DFT results

Calculations on TiHf2S6 [P-3m1, No. 164] (biaxially strained by +1% in the (0001) plane) with MACE-MPA-0+D3(BJ) (machine-learned potential) (remark: without LO-TO splitting) yield a highest zone-center phonon frequency of 337 cm-1.
Calculations on VCa2O4 [I4/mmm, No. 139] with SevenNet-l3i5 (machine-learned potential) yield a volume of 12.5 Å³/atom.
With HSE06+D3(BJ), we obtain for AuGeSeS2 [C2/m, No. 12] a formation energy of -0.16 eV/atom.
Calculations on YRuSi [P4/nmm] with OFR2 yield a density of states within about 0.2 eV of the Fermi level of 0.633 states/eV per atom.
Calculations on AlB6N4P3 [R3m, No. 160] (biaxially strained by +1.5% in the (0001) plane) with GGA-PBEsol yield a volume of 9.2 Å³/atom.
Calculations on Ba2PSbO6 [Fm-3m, No. 225] with GGA-PBEsol (remark: doubtful) yield a hole mass (harmonic mean over directions) of 0.964 m_e.
Calculations on PtNO2F6 [Cmmm, No. 65] (under 1 GPa) with r2SCAN+D3(BJ) yield a change in volume of -3.989 %.
With AFQMC, we obtain for BaAsH [P21/m, No. 11] a cohesive energy of 3.264 eV/atom.